DFT results

formula & case & method & result \\
\hline
SiO2(101) (α-cristobalite, 4.9 single silanols/nm²) & reaction O-SiHCl2* + H2O → O-SiCl2(OH)* + H2 (co-reactant's ligand exchange; following O-H* + SiHCl3 → O-SiHCl2* + HCl; the grafted Si is bonded to one O of the surface), slab area 1.63 nm² per cell & r²SCAN+rVV10 & newly formed Si–O bond distance in the final state 1.62 Å; newly formed H–O bond distance in the final state 0.97 Å \\
hydroxylated α-Al2O3(0001), with 15.3 bridging OH per nm² & reaction O-H* + SiMeCl3 → O-SiMeCl2* + HCl (first ligand exchange), 1.37 nm² cell & r²SCAN+rVV10 & newly formed Si–O bond distance in the final state 1.59 Å \\